Computed values

| crystal | space group | theory | remark | energy of mixing ΔE_mix (reference states: Pd2PTe3 and Pt2PTe3, both in space group P-3m1) [meV per atom] |
|---|---|---|---|---|
| trigonal PtPd3P2Te6 | P-3m1, No. 164 | r2SCAN-L | doubtful: it includes the strain energy of another functional's geometry | 6.014 |
| monoclinic PtPdPTe3 | C2/m, No. 12 | optB88-vdW | doubtful: it includes the strain energy of another functional's geometry | 5.716 |
| PdPt3P2Te6 | C2/m | HSE12 | doubtful: it includes the strain energy of another functional's geometry | 3.137 |